freestanding ZrO<sub>2</sub> membrane with (-101) faces and 7 cation layers, derived from the monoclinic P21/c polymorph, clean surface by r2SCAN+rVV10 (remark: not checked against measurements; the k-mesh can miss a band edge) -> electron affinity (EA) based on the bulk conduction band edge, averaged over the top and bottom surfaces 2.54 eV
freestanding (110)-oriented HfO<sub>2</sub> thin film 7 cation layers thick, cut from the ferroelectric orthorhombic Pca2_1 phase, polar c axis, bare surfaces by r2SCAN+rVV10 (remark: not checked against measurements; the k-mesh can miss a band edge) -> χ (from bulk CBM, face with higher E<sub>vac</sub>) 1.36 eV, electron affinity from the bulk CBM at the surface with the lower vacuum level 1.24 eV
freestanding (011)-oriented Hf<sub>0.5</sub>Zr<sub>0.5</sub>O<sub>2</sub> thin film 12 cation layers thick, cut from the ferroelectric orthorhombic Pca2_1 phase, polar axis along c, alternating Hf and Zr planes, 1 OH⁻ adsorbed on the positive surface and 1 H⁺ on the negative surface per 37 Å² cell by r2SCAN+rVV10 (remark: not checked against measurements; sensitive to the arrangement of H; the k-mesh can miss a band edge) -> electron affinity from the bulk CBM at the positive polar surface 2.88 eV, electron affinity from the bulk CBM at the negative polar surface 1.49 eV
isolated slab of 4 cation layers cleaved from bulk rutile TiO<sub>2</sub> (P42/mnm) along the (110) plane, uncapped, lattice free to relax in plane, pre-relaxation areas by one-shot HSE06 on r2SCAN+rVV10 orbitals and geometries (remark: not checked against measurements; one-shot gaps come out too wide in this compound; the k-mesh can miss a band edge) -> E<sub>ea</sub> averaged over the two sides 4.34 eV, calculated VBM–CBM gap (counting any surface states) 4.11 eV